Computed values

According to HSEsol, a (110) film of BaCa2Mg (about 12 Å thick (on the ordered crystal's own axes)) has a theoretical VBM–CBM gap of 0.00 eV.

At the DFT-PBEsol level, the (010) face of cesium platinum oxide (Cs4PtO4) (space group No. 12) (9.9 Å thick) shows an electron work function of 3.44 eV.

At the DFT-r2SCAN level, Sn substituting for Al (next to 9 Al and 3 Zn) in Ag3Zn2Al6 (space group R-3m) (1 in 24) shows an electronic DOS in a window of about ±0.4 eV centered on the Fermi energy of 0.312 states/eV per atom.

According to HLE16, calcium magnesium nitride (CaMgN12) (space group No. 22) has a direction-averaged optical dielectric constant of 2.816 and a polarization-averaged long-wavelength refractive index of 1.678.

According to DFT-r2SCAN, ZnCd3As4O14 (space group No. 1) has a D_calc of 5.258 g/cm³, an average nearest-neighbour interatomic distance of 1.778 angstrom, a unit cell dimension a of 4.846 angstrom, a b-axis lattice constant of 5.650 angstrom, a length of lattice vector c of 11.25 angstrom and an average nearest-neighbor distance around Zn (CN = 5) of 2.096 angstrom.

At the HISS level, a two-dimensional structure of In3GaSe3S (space group No. 26) (1-layer slab) (remark: doubtful) shows an IP of 6.84 eV.

According to PET-OMat-S (machine-learned potential), Tl2CSe3 (space group No. 15) (remark: doubtful: it relaxed to a cell whose proportions differ from the given one's by over 8%) has a mean atomic volume of 31.2 Å³ per atom.

At the DFT-HSE06 level, the beryllium monoxide(110) surface (space group No. 216) (10.8 Å thick) shows a theoretical VBM–CBM gap of 7.40 eV. Experiment gives bulk BeO (P63mc) a band gap of 10.59 eV (ground-state structure, not zinc-blende).

According to DFT-HSE06, Ni substituting for Mo in A15 Mo3Si (space group Pm-3n) (1 in 24) has a substitution energy of 1.51 eV.

According to r2SCAN+D3(BJ), the (110) face of barium gallium tantalum oxide (BaGaTaO5) (space group No. 15) (10.7 Å thick) has an IP of 5.55 eV.

At the N12 level, tetragonal Pt3Al (space group No. 127) shows an electronic DOS in a window of about ±0.4 eV centered on the Fermi energy of 0.557 states/eV per atom.

According to DFT-PBEsol, Rb2KOCl (space group No. 63) has a theoretical VBM–CBM gap of 1.22 eV.

At the TM level, a neutral vacancy on the Hf sublattice (site 3 of 4) in Hf4S3Se3Te2 (space group No. 156) (periodic cell with 36 atoms) shows an electronic DOS in a window of about ±0.4 eV centered on the Fermi energy of 0.130 states/eV per atom.

At the DFT-HSE06 level, the (001) face of Ta-Pt compound TaPt2 (space group No. 139) (4.2 Å thick) (remark: doubtful) shows an electron work function of 5.40 eV.

According to DFT-PBEsol, a neutral vacancy on the Ti sublattice (site 2 of 2) in zirconium titanium carbide (Zr2Ti3C5) (space group No. 166) (periodic cell with 40 atoms) has an electronic DOS in a window of about ±0.4 eV centered on the Fermi energy of 0.265 states/eV per atom.

According to r2SCAN+D3(BJ), a two-dimensional structure of scandium oxyiodide (space group No. 12) (N = 2 layers) has a CBM depth below vacuum of 3.70 eV.